Computed values

When an O atom (bonded to 1 In and 2 Ga; 2.52 Å from the defect) at an O vacancy holding one H (charge -1; as H on metal; the missing O was bonded to 2 Ga and 1 Zn; nearest metals Ga at 1.4 Å, Ga at 1.4 Å, Zn at 1.9 Å, Ga at 3.8 Å and In at 3.8 Å) in amorphous InGaZnO4 of low density (5.24 g/cm³) is calculated with r2SCAN (remark: not checked against measurements; a learned potential made the glass; metals trap two of the electrons, and in HSE06 such forms are almost never as stable as charge +1; without the cell's charged background, about 0.2 eV higher per unit of positive charge; with the core hole its sign may differ), the initial-state O 1s binding energy relative to the average for oxygen in the defect-free film is -0.18 eV and the initial-state O 1s core-level shift (CLS) from the same atom's binding energy in the pristine structure is -0.22 eV.

We ran PBEsol on rescaled r2SCAN geometries on the Si-F pair (Si on Cu's site and F on Cu's site) in Cu (Fm-3m) (108-site supercell, 1.80 Å apart, on lattice sites 2.53 Å apart, sharing 4 host neighbours) (remark: the same calculation in r2SCAN missed its lab check on indium's pairs in Cu and Ag) and found that its binding energy (positive for attraction) is -0.037 eV.

When the Xe + Bi system (two neutral atoms in free space) (lowest-energy electronic solution found) is calculated with scalar-relativistic r2SCAN, the HOMO level at 4 Å separation is -5.39 eV.

When perovskite-phase BaZrO3 (film orientation: (001), biaxial strain: -1%, space group: I4/mcm, axes: pseudocubic with a ≤ b, single domain, fixed strain, 0 K) is calculated with LDA (remark: not checked against measurements), the isotropic average of the static dielectric tensor is 43.1, the static dielectric constant perpendicular to the film is 49.0, the a-axis static dielectric constant is 40.1, the static ε_r along b is 40.1 and the static permittivity parallel to the c axis is 49.0.

When the reaction HfCp(NMe2)3 → C11H22HfN3* + H* (by C-H scission; HfCp(NMe2)3 = (cyclopentadienyl)tris(dimethylamido)hafnium) at a full inhibitor layer of trimethoxy(phenyl)silane (bound by SiPh(OMe)3 → SiC9H13O3* + ½ H2; 1.3 per nm²), less one molecule per cell, on pristine W(110) (1.48 nm² of surface per supercell) is calculated with optB88-vdW//r2SCAN+rVV10 (remark: not checked against measurements; a spectator ligand has slipped on or left its metal), the reaction energy from the separated reactants to the adsorbed products is -2.08 eV.

We ran scalar-relativistic Hartree-Fock on the Kr + Cs system (two neutral atoms in free space) (pair energy minus the sum of the isolated-atom energies, lowest state found) (remark: not checked against measurements) and found that its pair potential V(r) at r = 2.2 Å is 7.334 eV, its pair potential V(r) at r = 2.4 Å is 4.116 eV, its pair potential V(r) at r = 2.6 Å is 2.299 eV, its pair potential V(r) at r = 2.8 Å is 1.288 eV, its pair potential V(r) at r = 3 Å is 0.732 eV and its pair potential V(r) at r = 3.25 Å is 0.380 eV.

When the gas-phase reaction AlH2F → AlH2 + F is calculated with PBE0-D3(BJ) (remark: not checked against measurements), the reaction enthalpy Δ_rH at T = 298 K is 634.7 kJ mol⁻¹ and the entropy change of the reaction at 298 K and 1 bar is 131 J/(mol K).

We ran DD-RSH-CAM + a hydrogenic model with r2SCAN's band mass on B(Cd) in wurtzite cadmium sulfide (#186) (remark: this method missed its lab check) and found that its transition level ε(0/+1) measured from the VBM is 2.78 eV and its transition level ε(0/+1) measured down from the CBM is 0.03 eV.